La9Ni5O19 in Fmm2, interstitial Ca by r2SCAN+U -> ΔV$_{rel}$(Ca_i) 14.9 Å^3, Ca-induced change in net cell magnetic moment (one atom added) 0.06 μB